A defect pair of substitutional Au and substitutional Ge in Si (charge +1, spin 1, about Cs symmetry, nucleus: Si with 4 Si at 2.35 to 2.36 Å, 5.94 Å from the atom with the most spin, mean of 4 alike) was studied in PBEsol on HSE06 geometries (remark: the ground state is unsure; the isotropic part lacks core polarization), where its A$_{iso}$(²⁹Si) equals -8.41 MHz and its anisotropic ²⁹Si hyperfine constant b (A∥ = a + 2b) equals -2.10 MHz.

A defect pair of C-site Cl and C-site N in 4H-CSi (4H polytype, charge +1, spin 1/2, on the hexagonal site of C and the hexagonal site of C, about C1 symmetry, nucleus: Si with 3 C at 1.83 Å, 1 Cl at 2.43 Å and 2 Si at 2.64 Å, with the most spin) was studied in r2SCAN on HSE06 geometries (remark: the isotropic part lacks core polarization), where its A$_{iso}$(²⁹Si) equals -110 MHz and its anisotropic ²⁹Si hyperfine constant b (A∥ = a + 2b) equals -43.0 MHz.

Within r2SCAN on HSE06 geometries, Ag on Si's site in β-Si3N4 [P63/m] (charge -2, spin 1/2, about Cs symmetry, nucleus: Si with 4 N at 1.67 to 1.74 Å, 3.06 Å from the atom with the most spin) (remark: the isotropic part lacks core polarization) is found to have an A$_{iso}$(²⁹Si) of 7.42 MHz and an anisotropic ²⁹Si hyperfine constant b (A∥ = a + 2b) of -1.98 MHz.

Within PBEsol on HSE06 geometries, Y on Hf's site next to Y on Hf's site in HfSiO4 [I41/amd] (charge 0, spin 1, about C2h symmetry, nucleus: Si with 4 O at 1.59 to 1.68 Å, 1.68 Å from the atom with the most spin, mean of 2 alike) (remark: the isotropic part lacks core polarization) is found to have an A$_{iso}$(²⁹Si) of 10.5 MHz and an anisotropic ²⁹Si hyperfine constant b (A∥ = a + 2b) of -0.31 MHz.

Within r2SCAN on HSE06 geometries, Si-site Nb in zinc-blende GeSi (an ordered alloy, charge -1, spin 1, about Td symmetry, nucleus: Si with 4 Ge at 2.40 Å, 6.79 Å from the atom with the most spin, mean of 12 alike, the lower in isotropic coupling's size of 2 such) (remark: the isotropic part lacks core polarization) is found to have an A$_{iso}$(²⁹Si) of -0.77 MHz and an anisotropic ²⁹Si hyperfine constant b (A∥ = a + 2b) of -0.04 MHz.

Within DD-PBE0 on HSE06 geometries, N on O's site next to O on N's site in Si2N2O [Cmc21] (charge +1, spin 1/2, about C1 symmetry, nucleus: Si with 3 N at 1.66 to 1.70 Å and 1 O at 1.78 Å, 1.66 Å from the atom with the most spin) (remark: the isotropic part lacks core polarization) is found to have an A$_{iso}$(²⁹Si) of 40.8 MHz and an anisotropic ²⁹Si hyperfine constant b (A∥ = a + 2b) of -1.59 MHz.

Within r2SCAN on HSE06 geometries, Si-site Cd in α-quartz O$_2$Si (charge -1, spin 1/2, about C1 symmetry, nucleus: Si with 4 O at 1.60 to 1.62 Å, 3.51 Å from the atom with the most spin) (remark: the isotropic part lacks core polarization) is found to have an A$_{iso}$(²⁹Si) of 2.52 MHz and an anisotropic ²⁹Si hyperfine constant b (A∥ = a + 2b) of -0.39 MHz.

A defect pair of B-site Si and a vacancy on the N sublattice in h-BN (at the measured lattice, charge -1, spin 1/2, about C2 symmetry, nucleus: Si with 2 N at 1.85 to 1.86 Å and 2 B at 1.96 to 1.97 Å, part of the defect and with the most spin) was studied in PBEsol on HSE06 geometries (remark: the isotropic part lacks core polarization), where its A$_{iso}$(²⁹Si) equals -12.8 MHz and its anisotropic ²⁹Si hyperfine constant b (A∥ = a + 2b) equals -41.2 MHz.